HSE06 hybrid DFT predicts that C substituting for As at the As-terminated ErAs(001)/GaAs(001) interface (1.56×10¹⁴ per cm²) (remark: an idealized interface; the same calculation in r2SCAN failed its lab check on Si and Ge) has a site energy when replacing arsenic in the interior of GaAs, with the main interface site taken as zero of 0.27 eV, a solute energy measured from the principal interface site (substitutional for As, third GaAs atomic plane) of 0.00 eV and a site energy when replacing arsenic in the interior of ErAs, with the main interface site taken as zero of 1.01 eV. r²SCAN with hybrid band edges gives the amorphous ZrO₂/1L WS₂ heterojunction (remark: a learned potential made the glass; this method failed its lab check) a CBO (insulator relative to the semiconductor) of 1.363 eV and a VBO (hole barrier) of 1.994 eV. r²SCAN with hybrid band edges predicts that the amorphous Mg₀.₆Al₀.₄O₁.₂/1L MoS₂ heterojunction (remark: a learned potential made the glass; this method failed its lab check) has a CBO (insulator relative to the semiconductor) of 2.762 eV and a VBO (hole barrier) of 1.548 eV. r²SCAN with HSE06 band edges predicts that a BeCu contact to Si(001) (remark: this method failed its lab check) has an n-type barrier height of 0.39 eV and a p-type barrier height of 0.73 eV.